Calculated properties

According to DFT-PBEsol, TiAu4 (space group I4/m) ((001)-plane biaxial strain: +1%) (remark: doubtful: the average over energy may be far from the value at the Fermi level itself, and can even change the other way) has a near-Fermi-level density of states (DOS, window half-width ≈ 0.2 eV) of 0.616 states/eV per atom.
According to DFT-PBEsol, BaZn2Bi2 (space group I4/mmm) (+1% [110] uniaxial strain) has a near-Fermi-level density of states (DOS, window half-width ≈ 0.2 eV) of 0.256 states/eV per atom.
At the LDA+SOC level, Rh4CoSi2 (space group R-3m) shows a near-Fermi-level density of states (DOS, window half-width ≈ 0.2 eV) of 1.045 states/eV per atom, a highest spin moment of any atom of 1.567 μ_B and a largest magnitude of the atomic orbital moment μL of 0.175 μ_B.
According to LAK, Ti2TaFe (space group P4/mmm) has a near-Fermi-level density of states (DOS, window half-width ≈ 0.2 eV) of 0.710 states/eV per atom and a mean Fermi speed of 3.517 10⁵ m/s.
At the rev-vdW-DF2 level, AlVSe4 (space group P2/m) shows a near-Fermi-level density of states (DOS, window half-width ≈ 0.2 eV) of 0.470 states/eV per atom, a spin polarization P close to the Fermi level of 29.81 % and a highest spin moment of any atom of 0.290 μ_B.
At the MGGAC level, rhombohedral Bi (space group R-3m) (-0.75% uniaxial strain along [11-20]) (remark: doubtful: the k-mesh, or the interpolation on it, may be too coarse) shows a near-Fermi-level density of states (DOS, window half-width ≈ 0.2 eV) of 0.055 states/eV per atom.
According to DFT (LDA), AuCo2Sn2 (space group Pmma) has a near-Fermi-level density of states (DOS, window half-width ≈ 0.2 eV) of 0.781 states/eV per atom and a highest spin moment of any atom of 0.000 μ_B.
According to BLYP, Ti3Al2Cu (space group P-3m1) has a near-Fermi-level density of states (DOS, window half-width ≈ 0.2 eV) of 0.908 states/eV per atom.
According to BEEF-vdW, LuS (space group P63/mmc) has a near-Fermi-level density of states (DOS, window half-width ≈ 0.2 eV) of 0.278 states/eV per atom.
At the r2SCAN+SOC level, Ti6PtIn (space group Pm-3) (under an applied pressure of 1.5 GPa) shows a near-Fermi-level density of states (DOS, window half-width ≈ 0.2 eV) of 1.061 states/eV per atom.
At the SCAN level, CaNiSi2 (space group Cmmm) shows a near-Fermi-level density of states (DOS, window half-width ≈ 0.2 eV) of 0.362 states/eV per atom.
According to WC, Co3Ni4 (space group R3) (applied [1-100]–[0001] shear of +4.5%) has a near-Fermi-level density of states (DOS, window half-width ≈ 0.2 eV) of 1.120 states/eV per atom, a spin polarization P close to the Fermi level of -71.69 % and a highest spin moment of any atom of 1.647 μ_B.
At the DFT-HSE06 level, WRu2Ga (space group P4/mmm) shows a near-Fermi-level density of states (DOS, window half-width ≈ 0.2 eV) of 0.371 states/eV per atom and a mean Fermi speed of 7.520 10⁵ m/s.
According to r2SCAN+rVV10, Zr2CoNiPb2 (space group P-4m2) has a near-Fermi-level density of states (DOS, window half-width ≈ 0.2 eV) of 0.533 states/eV per atom, a spin polarization P close to the Fermi level of -78.61 % and a highest spin moment of any atom of 1.187 μ_B.
At the vdW-DF-cx level, TaPtS4 (space group P2/m) shows a near-Fermi-level density of states (DOS, window half-width ≈ 0.2 eV) of 0.535 states/eV per atom.
According to DFT-HSE06, Pt (space group R-3m) has a near-Fermi-level density of states (DOS, window half-width ≈ 0.2 eV) of 1.126 states/eV per atom and a mean Fermi speed of 5.728 10⁵ m/s.
According to rMS-RPBEl, FeCoPtPd (space group Pmmm) (constrained to the FeCoPtNi lattice) has a near-Fermi-level density of states (DOS, window half-width ≈ 0.2 eV) of 0.414 states/eV per atom, a mean Fermi speed of 5.503 10⁵ m/s, a spin polarization P close to the Fermi level of -19.86 % and a highest spin moment of any atom of 3.034 μ_B.
At the DFT (LDA) level, PdRuSi2 (space group P4mm) (constrained to the NiPdSi2 lattice) shows a near-Fermi-level density of states (DOS, window half-width ≈ 0.2 eV) of 0.586 states/eV per atom and a mean Fermi speed of 2.656 10⁵ m/s.
According to OFR2, NiMo2Si2 (space group C2/m) (+2% [001] uniaxial strain) has a near-Fermi-level density of states (DOS, window half-width ≈ 0.2 eV) of 0.471 states/eV per atom.
At the DFT-HSE06 level, Pt5GeP (space group P4/mmm) (on the lattice of Pt5SnP) shows a near-Fermi-level density of states (DOS, window half-width ≈ 0.2 eV) of 0.322 states/eV per atom.
At the DFT-r2SCAN level, MoRh6Ga (space group P4/mmm) (-1.2% [100] uniaxial strain) shows a near-Fermi-level density of states (DOS, window half-width ≈ 0.2 eV) of 0.604 states/eV per atom, a strain energy of 2.468 meV atom⁻¹ and a σ (uniaxial, tension positive) of -4.882 GPa.
At the rSCAN level, CoNi3SiGe (space group P-6m2) shows a near-Fermi-level density of states (DOS, window half-width ≈ 0.2 eV) of 0.629 states/eV per atom.
At the r2SCAN+D3(BJ) level, RuOCl2 (space group Immm) shows a near-Fermi-level density of states (DOS, window half-width ≈ 0.2 eV) of 0.241 states/eV per atom and a mean Fermi speed of 7.313 10⁵ m/s.
According to r2SCAN+rVV10, Sc2NbMo3 (space group R-3m) has a near-Fermi-level density of states (DOS, window half-width ≈ 0.2 eV) of 1.228 states/eV per atom.
At the DFT (LDA) level, La2RuAlO6 (space group R-3) shows a near-Fermi-level density of states (DOS, window half-width ≈ 0.2 eV) of 0.504 states/eV per atom, a spin polarization P close to the Fermi level of -69.67 % and a highest spin moment of any atom of 0.613 μ_B.
According to vdW-DF3-opt1, ordered Sr0.5Ca0.5As2 (space group C2/m) has a near-Fermi-level density of states (DOS, window half-width ≈ 0.2 eV) of 0.404 states/eV per atom.
According to DFT (LDA), AgCu2Al (space group P4/mmm) has a near-Fermi-level density of states (DOS, window half-width ≈ 0.2 eV) of 0.283 states/eV per atom and a mean Fermi speed of 10.77 10⁵ m/s.
According to DFT-r2SCAN, Y2Sc2O (space group P4/mmm) (under an applied pressure of 6 GPa) has a near-Fermi-level density of states (DOS, window half-width ≈ 0.2 eV) of 0.965 states/eV per atom.
At the HISS level, MnNiSn (space group P63/mmc) (constrained to the MnNiGe lattice) shows a near-Fermi-level density of states (DOS, window half-width ≈ 0.2 eV) of 0.211 states/eV per atom, a spin polarization P close to the Fermi level of -32.16 % and a highest spin moment of any atom of 3.967 μ_B.
At the DFT-HSE06 level, VRh (space group Pmma) shows a near-Fermi-level density of states (DOS, window half-width ≈ 0.2 eV) of 0.905 states/eV per atom and a mean Fermi speed of 3.813 10⁵ m/s.
At the MS-PBEl level, zeta′-Au5Sn shows a near-Fermi-level density of states (DOS, window half-width ≈ 0.2 eV) of 0.264 states/eV per atom.
According to PBEsol+SOC, TiFe2Al (space group P4/mmm) has a near-Fermi-level density of states (DOS, window half-width ≈ 0.2 eV) of 1.130 states/eV per atom, a highest spin moment of any atom of 0.338 μ_B and a largest magnitude of the atomic orbital moment μL of 0.027 μ_B.